First-principles data

[r²SCAN+rVV10] cubic VH2(111) on brownmillerite-type Ca2Al2O5(010): shortest interatomic distance across the interface = 1.92 Å, dipole potential step across the interface = 0.726 eV
[r²SCAN+rVV10] I4/mcm W2B(001) on I4/mmm Sr4As2O(001): shortest interatomic distance across the interface = 2.75 Å, dipole potential step across the interface = 3.23 eV